chalcopyrite MgSnP$_{2}$ by DFT (r2SCAN) => Sn 5s electron count per atom (filled states) 1.2, normalized first moment of the occupied Sn 5s projected density of states about the VBM -7.95 eV, Sn 5p electron count per atom (filled states) 2.2, P 3p electron count per atom (filled states) 4.2, normalized first moment of the occupied P 3p projected density of states about the VBM -2.01 eV
Na2NpTiS4 (space group P2/m) by DFT (r2SCAN) => Np 6d electron count per atom (filled states) 2.2, Np 5f electron count per atom (filled states) 4.1, normalized first moment of the occupied Np 5f projected density of states about the VBM -1.26 eV, Ti 3d electron count per atom (filled states) 2.6, normalized first moment of the occupied Ti 3d projected density of states about the VBM -2.10 eV, S 3p electron count per atom (filled states) 4.8
EuPdSi$_{3}$ (space group I4mm) by DFT (r2SCAN) => Eu 5d electron count per atom (filled states) 1.9, occupied Eu 5d band centre relative to E$_{F}$ -3.81 eV, Eu 4f electron count per atom (filled states) 6.8, occupied Eu 4f band centre relative to E$_{F}$ -0.44 eV, Pd 4d electron count per atom (filled states) 9.2, occupied Pd 4d band centre relative to E$_{F}$ -4.55 eV
Mo$_{17}$O$_{47}$ (space group P1) by r²SCAN+U => Mo 4d electron count per atom (filled states) 3.4, occupied Mo 4d band centre relative to E$_{F}$ -5.95 eV, O 2p electron count per atom (filled states) 4.7, occupied O 2p band centre relative to E$_{F}$ -4.69 eV
BaPt$_{2}$Sn$_{2}$ (space group P4/nmm) by DFT (r2SCAN) => Sn 5p electron count per atom (filled states) 2.9, occupied Sn 5p band centre relative to E$_{F}$ -3.14 eV
In$_{2}$GaSn (space group Fm$\bar{3}$m) by DFT (r2SCAN) => In 5s electron count per atom (filled states) 1.3, occupied In 5s band centre relative to E$_{F}$ -4.46 eV, In 5p electron count per atom (filled states) 1.6, occupied In 5p band centre relative to E$_{F}$ -4.11 eV, Ga 4s electron count per atom (filled states) 1.5, occupied Ga 4s band centre relative to E$_{F}$ -4.99 eV
β-V$_{3}$S by DFT (r2SCAN) => V 3d electron count per atom (filled states) 4.1, occupied V 3d band centre relative to E$_{F}$ -1.99 eV, S 3p electron count per atom (filled states) 4.4, occupied S 3p band centre relative to E$_{F}$ -7.10 eV
CaSb (space group P$\bar{6}$2m) by r²SCAN+rVV10 => Sb 5s electron count per atom (filled states) 1.8, occupied Sb 5s band centre relative to E$_{F}$ -8.95 eV, Sb 5p electron count per atom (filled states) 4.4, occupied Sb 5p band centre relative to E$_{F}$ -2.04 eV
BaCuAl$_{2}$ (space group R$\bar{3}$m) by DFT (r2SCAN) => Ba 5p electron count per atom (filled states) 6.0, occupied Ba 5p band centre relative to E$_{F}$ -13.96 eV, Cu 3d electron count per atom (filled states) 9.7, occupied Cu 3d band centre relative to E$_{F}$ -3.58 eV, Al 3p electron count per atom (filled states) 2.7, occupied Al 3p band centre relative to E$_{F}$ -2.66 eV
Li$_{6}$CdIn (space group Amm2) by DFT (r2SCAN) => Cd 4d electron count per atom (filled states) 10, occupied Cd 4d band centre relative to E$_{F}$ -8.85 eV, In 5s electron count per atom (filled states) 1.5, occupied In 5s band centre relative to E$_{F}$ -5.24 eV, In 5p electron count per atom (filled states) 3.4, occupied In 5p band centre relative to E$_{F}$ -1.38 eV
Ba4OF6 (space group P63mc) by DFT (r2SCAN) => Ba 5p electron count per atom (filled states) 5.9, normalized first moment of the occupied Ba 5p projected density of states about the VBM -10.53 eV, O 2p electron count per atom (filled states) 5.5, normalized first moment of the occupied O 2p projected density of states about the VBM -0.10 eV, F 2p electron count per atom (filled states) 5.8, normalized first moment of the occupied F 2p projected density of states about the VBM -3.08 eV
ScNb3Se6 (space group P63/mcm) by DFT (r2SCAN) => Sc 3d electron count per atom (filled states) 1.7, Nb 4d electron count per atom (filled states) 4.2, normalized first moment of the occupied Nb 4d projected density of states about the VBM -3.13 eV, Se 4p electron count per atom (filled states) 4.4, normalized first moment of the occupied Se 4p projected density of states about the VBM -4.18 eV
In$_{3}$SbTe$_{2}$ (IST) (space group I4/mmm) by r²SCAN+rVV10 => In 5s electron count per atom (filled states) 1.4, occupied In 5s band centre relative to E$_{F}$ -5.02 eV, In 5p electron count per atom (filled states) 1.6, Sb 5s electron count per atom (filled states) 1.6, occupied Sb 5s band centre relative to E$_{F}$ -9.16 eV, Sb 5p electron count per atom (filled states) 3.4
Ni$_{3}$Pt$_{3}$Al$_{2}$ (space group Pmmm) by DFT (r2SCAN) => Ni 3d electron count per atom (filled states) 8.8, occupied Ni 3d band centre relative to E$_{F}$ -1.80 eV, Pt 5d electron count per atom (filled states) 9.0, occupied Pt 5d band centre relative to E$_{F}$ -3.97 eV, Al 3p electron count per atom (filled states) 2.2, occupied Al 3p band centre relative to E$_{F}$ -4.75 eV
C$_{26}$H$_{20}$B$_{2}$Br$_{2}$N$_{4}$O$_{4}$ (space group P$\bar{1}$) by r²SCAN+rVV10 => C 2p electron count per atom (filled states) 2.8, normalized first moment of the occupied C 2p projected density of states about the VBM -4.70 eV, H 1s electron count per atom (filled states) 0.6, normalized first moment of the occupied H 1s projected density of states about the VBM -5.73 eV, B 2p electron count per atom (filled states) 1.3, normalized first moment of the occupied B 2p projected density of states about the VBM -4.37 eV
RbBa$_{3}$TaO$_{6}$ (space group R$\bar{3}$c) by DFT (r2SCAN) => Rb 4p electron count per atom (filled states) 5.9, normalized first moment of the occupied Rb 4p projected density of states about the VBM -9.49 eV, Ba 5p electron count per atom (filled states) 5.9, normalized first moment of the occupied Ba 5p projected density of states about the VBM -10.80 eV, Ta 5d electron count per atom (filled states) 2.4, normalized first moment of the occupied Ta 5d projected density of states about the VBM -2.67 eV
Ti$_{4}$Ta$_{2}$C$_{3}$S$_{3}$ (space group C2/c) by DFT (r2SCAN) => Ti 3d electron count per atom (filled states) 2.9, occupied Ti 3d band centre relative to E$_{F}$ -3.33 eV, Ta 5d electron count per atom (filled states) 3.9, occupied Ta 5d band centre relative to E$_{F}$ -4.40 eV, C 2p electron count per atom (filled states) 3.4, occupied C 2p band centre relative to E$_{F}$ -4.38 eV
Y6Pd5Pt (space group Cmmm) by DFT (r2SCAN) => Y 4d electron count per atom (filled states) 2.0, occupied Y 4d band centre relative to E$_{F}$ -2.57 eV, Pd 4d electron count per atom (filled states) 9.3, occupied Pd 4d band centre relative to E$_{F}$ -3.41 eV, Pt 5d electron count per atom (filled states) 9.0, occupied Pt 5d band centre relative to E$_{F}$ -3.64 eV
Nb$_{4}$VB$_{6}$ (space group Cmmm) by DFT (r2SCAN) => Nb 4d electron count per atom (filled states) 4.1, occupied Nb 4d band centre relative to E$_{F}$ -3.25 eV, V 3d electron count per atom (filled states) 3.8, occupied V 3d band centre relative to E$_{F}$ -2.83 eV, B 2p electron count per atom (filled states) 2.5, occupied B 2p band centre relative to E$_{F}$ -4.92 eV
MoMn$_{3}$Ga$_{2}$C$_{2}$ (space group P3m1) by DFT (r2SCAN) => Ga 4p electron count per atom (filled states) 2.3, occupied Ga 4p band centre relative to E$_{F}$ -3.96 eV, C 2p electron count per atom (filled states) 3.3, occupied C 2p band centre relative to E$_{F}$ -5.54 eV
Ba$_{2}$Ni$_{5}$Sn$_{4}$ (space group C2/m) by DFT (r2SCAN) => Ba 5p electron count per atom (filled states) 6.0, occupied Ba 5p band centre relative to E$_{F}$ -13.79 eV, Ni 3d electron count per atom (filled states) 8.9, occupied Ni 3d band centre relative to E$_{F}$ -1.70 eV, Sn 5s electron count per atom (filled states) 1.6, occupied Sn 5s band centre relative to E$_{F}$ -7.52 eV
Ag2Zn(CO3)2 (space group R-3) by DFT (r2SCAN) => Ag 4d electron count per atom (filled states) 9.9, normalized first moment of the occupied Ag 4d projected density of states about the VBM -1.65 eV, Zn 3d electron count per atom (filled states) 10, normalized first moment of the occupied Zn 3d projected density of states about the VBM -4.73 eV, C 2p electron count per atom (filled states) 1.4, normalized first moment of the occupied C 2p projected density of states about the VBM -6.89 eV
MnScIrO$_{6}$ (space group P$\bar{3}$1c) by r²SCAN+U => Mn 3d electron count per atom (filled states) 4.8, occupied Mn 3d band centre relative to E$_{F}$ -4.50 eV, Sc 3d electron count per atom (filled states) 1.2, occupied Sc 3d band centre relative to E$_{F}$ -3.88 eV, Ir 5d electron count per atom (filled states) 6.3, occupied Ir 5d band centre relative to E$_{F}$ -4.67 eV
FeGeAsO (space group Pmc2$_{1}$) by DFT (r2SCAN) => Fe 3d electron count per atom (filled states) 6.4, occupied Fe 3d band centre relative to E$_{F}$ -3.41 eV, Ge 4s electron count per atom (filled states) 1.5, occupied Ge 4s band centre relative to E$_{F}$ -7.73 eV, Ge 4p electron count per atom (filled states) 1.7, occupied Ge 4p band centre relative to E$_{F}$ -4.37 eV